First-principles data

orthorhombic ScV₂O₄ [Cmmm, No. 65] / r²SCAN / volume: 11 Å³/atom
Rb6Fe6SnSi17O48 [P1] / r²SCAN+U / volume: 15 Å³/atom
monoclinic Zr₉N₁₁ [P2/m, No. 10] / r²SCAN / volume: 14 Å³/atom
TiFeOsSi [F-43m] / r²SCAN / volume: 13 Å³/atom
Hf4In2C3 [C2/m], no spin / r²SCAN / volume: 16 Å³/atom
Ag2CdSnTe3S [Cm] / r²SCAN+rVV10 / volume: 31 Å³/atom
rhombohedral AgPt₃F₁₈ [R3̄, No. 148] / r²SCAN / volume: 19 Å³/atom
tetragonal MgHgCdZnTe₄ [I4̄, No. 82] / HSE06+D3 / volume: 31 Å³/atom
CaTiAl4 [P4/nmm] / r²SCAN / volume: 21 Å³/atom
orthorhombic SrLaAgTe₃ [Pnma, No. 62] / r²SCAN / volume: 34 Å³/atom
hexagonal Ca₂Pd [P6̄2m, No. 189] / r²SCAN / volume: 27 Å³/atom
orthorhombic SiAsSe [Pnna, No. 52] / HSE06+D3 / volume: 23 Å³/atom
orthorhombic SiN (silicon mononitride) [Pnnm, No. 58] / r²SCAN / volume: 12 Å³/atom
orthorhombic Cd₂Zn₃Se₃S₂ [Cmc2₁, No. 36] / r²SCAN / volume: 24 Å³/atom
hexagonal ErGaO₃ [P6₃cm, No. 185] / r²SCAN / volume: 12 Å³/atom
Zr3Hg2C2 [R-3m] / r²SCAN / volume: 17 Å³/atom